## AlGa2As3(11-20) slab (P3m1, no. 156), thickness t = 8.1 Å
PBEsol results
remark: doubtful: it includes the strain energy of another functional's geometry
surface energy: 0.72 J/m²

## Ta3CN2(010) slab (Ama2, no. 40), thickness t = 4.5 Å
PBEsol results
remark: doubtful: it includes the strain energy of another functional's geometry
surface energy: 3.87 J/m²

## TiNiGeV(100) slab (Pmn21, no. 31), thickness t = 6.3 Å
PBEsol results
surface energy: 1.98 J/m²

## wurtzite ZnTe (P63mc), (10-10) surface, 7.4 Å film
PBE+D3(BJ) results
remark: doubtful: it includes the strain energy of another functional's geometry
surface energy: 0.46 J/m²
measured: ZnTe (F-43m): surface energy = 0.56 J/m² ((110) face, fracture energy, fracture experiments)

## rock-salt InTe(001) slab, thickness t = 12.6 Å
PBE results
surface energy: 0.15 J/m²

## wurtzite AlP (P63mc), (10-10) surface, 16.8 Å film
r2SCAN results
remark: doubtful: it includes the strain energy of another functional's geometry
surface energy: 0.92 J/m²

## PtCu5 (P-3m1), (10-10) surface, 4.5 Å film
PET-OMat-S (machine-learned potential) results
surface energy: 1.63 J/m²

## TiGeO4(100) slab (Pmn21, no. 31), thickness t = 5.8 Å
PBEsol results
surface energy: 1.28 J/m²

## In2Ba3O6(101) slab (I4/mmm, no. 139), thickness t = 8.2 Å
SevenNet-0+D3(BJ) (machine-learned potential) results
surface energy: 0.82 J/m²

## NiTaSi2(100) slab (Pmn21, no. 31), thickness t = 4.1 Å
MACE-MPA-0 (machine-learned potential) results
surface energy: 1.43 J/m²

## AlGa2P3(100) slab (Imm2, no. 44), thickness t = 11.7 Å
PET-MAD-S 1.6 (machine-learned potential) results
surface energy: 0.93 J/m²

## TiSi(010) slab (Cmmm, no. 65), thickness t = 4.1 Å
PBEsol results
surface energy: 1.27 J/m²

## AlGa4As4Sb(010) slab (Cm, no. 8), thickness t = 6.1 Å
r2SCAN results
remark: doubtful: it includes the strain energy of another functional's geometry
surface energy: 0.74 J/m²

## Al2NiRu(110) slab (P4/mmm, no. 123), thickness t = 8.4 Å
PBEsol results
surface energy: 2.19 J/m²

## NbTaN(11-20) slab (P3m1, no. 156), thickness t = 4.6 Å
PET-MAD-S 1.6 (machine-learned potential) results
surface energy: 2.88 J/m²

## Bi2O2Te(101) slab (I4/mmm, no. 139), thickness t = 11.5 Å
PBE results
surface energy: 0.39 J/m²